Simulation summary

Within r2SCAN+rVV10, GeNiTe4 (P2/m) is found to have a band centre from the Fermi level (filled shells, Te 5s) of -11.35 eV, an electrons per atom (filled shells, Te 5p) of 4.1 and a band centre from the Fermi level (filled shells, Te 5p) of -3.04 eV.

Within r2SCAN+rVV10, As2SbSeY4 (P2/m) is found to have a band centre from the Fermi level (filled shells, As 4s) of -11.27 eV, an electrons per atom (filled shells, As 4p) of 4.0, a band centre from the Fermi level (filled shells, As 4p) of -3.17 eV, an electrons per atom (filled shells, Se 4p) of 4.7 and a band centre from the Fermi level (filled shells, Se 4p) of -4.58 eV.

AcBa5S6 (C2/m) was studied in r2SCAN+rVV10, where its band centre from the Fermi level (filled shells, S 3p) equals -3.84 eV.

Mn2Se6Tl3V (C2/m) was studied in DFT (r2SCAN), where its band centre from the Fermi level (filled shells, V 3d) equals -1.53 eV, its electrons per atom (filled shells, Se 4p) equals 4.7 and its band centre from the Fermi level (filled shells, Se 4p) equals -2.94 eV.

Within DFT (r2SCAN), Cr3Cu2NbS8 (C2) is found to have a band centre from the Fermi level (filled shells, S 3p) of -3.78 eV.

Within r2SCAN+rVV10, La4CBiSb (Cmcm) is found to have a band centre from the Fermi level (filled shells, Bi 6s) of -11.00 eV, an electrons per atom (filled shells, Bi 6p) of 3.7, a band centre from the Fermi level (filled shells, Bi 6p) of -2.54 eV, an electrons per atom (filled shells, Sb 5s) of 1.5, a band centre from the Fermi level (filled shells, Sb 5s) of -9.37 eV and an electrons per atom (filled shells, Sb 5p) of 3.8.

Within r2SCAN+rVV10, Sb2SnSr (I4/mcm) is found to have a band centre from the Fermi level (filled shells, Sb 5p) of -2.16 eV.

Ca3LaTe4 (I4/mmm) was studied in r2SCAN+rVV10, where its band centre from the Fermi level (filled shells, Te 5p) equals -3.87 eV.